DFT results

1. amorphous Si91Ba9 oxide: r²SCAN+rVV10 (remark: a learned potential made the glass) Cahill-Pohl minimum thermal conductivity at 300 K 0.94 W/(m K), Cahill-Pohl minimum thermal conductivity at high temperature 1.0 W/(m K), longitudinal speed of sound 5.21 km/s, transverse speed of sound 3.09 km/s
2. a-Mg-Al-Hf-O (cation ratio Mg:Al:Hf = 39:37:24): r²SCAN+rVV10 (remark: a learned potential made the glass) Cahill-Pohl minimum thermal conductivity at 300 K 1.2 W/(m K), Cahill-Pohl minimum thermal conductivity at high temperature 1.4 W/(m K), longitudinal speed of sound 6.10 km/s, transverse speed of sound 3.28 km/s
3. a-Si0.378C0.427N0.195:H (18 at.% H, mass density 2.638 g cm⁻³): r²SCAN+rVV10 (remark: a learned potential made the glass) Cahill-Pohl minimum thermal conductivity at 300 K 1.7 W/(m K), Cahill-Pohl minimum thermal conductivity at high temperature 2.6 W/(m K), longitudinal speed of sound 9.95 km/s, transverse speed of sound 5.76 km/s
4. amorphous arsenic-tellurium-selenium (37 at.% As, 17 at.% Te and 46 at.% Se): r²SCAN+rVV10 (remark: a learned potential made the glass; its conductivities tend to be high) Cahill-Pohl minimum thermal conductivity at 300 K 0.25 W/(m K), Cahill-Pohl minimum thermal conductivity at high temperature 0.25 W/(m K), longitudinal speed of sound 2.16 km/s, transverse speed of sound 1.14 km/s
5. amorphous Si-doped Al2O3 (11 cation % Si): r²SCAN+rVV10 (remark: a learned potential made the glass) Cahill-Pohl minimum thermal conductivity at 300 K 1.4 W/(m K), Cahill-Pohl minimum thermal conductivity at high temperature 1.9 W/(m K), longitudinal speed of sound 7.94 km/s, transverse speed of sound 4.35 km/s
6. a-Si0.581N0.419:H (26 at.% H, mass density 1.986 g cm⁻³): r²SCAN+rVV10 (remark: a learned potential made the glass) Cahill-Pohl minimum thermal conductivity at 300 K 1.2 W/(m K), Cahill-Pohl minimum thermal conductivity at high temperature 1.4 W/(m K), longitudinal speed of sound 6.82 km/s, transverse speed of sound 4.11 km/s
7. amorphous germanium-silicon-tellurium-sulfur (5 at.% Ge, 15 at.% Si, 45 at.% Te and 35 at.% S): r²SCAN+rVV10 (remark: a learned potential made the glass; the alloy has partly unmixed; its conductivities tend to be high) Cahill-Pohl minimum thermal conductivity at 300 K 0.25 W/(m K), Cahill-Pohl minimum thermal conductivity at high temperature 0.25 W/(m K), longitudinal speed of sound 2.22 km/s, transverse speed of sound 1.20 km/s
8. amorphous indium-arsenic-tellurium (8 at.% In, 16 at.% As and 76 at.% Te): r²SCAN+rVV10 (remark: a learned potential made the glass; its conductivities tend to be high) Cahill-Pohl minimum thermal conductivity at 300 K 0.23 W/(m K), Cahill-Pohl minimum thermal conductivity at high temperature 0.23 W/(m K), longitudinal speed of sound 2.16 km/s, transverse speed of sound 1.16 km/s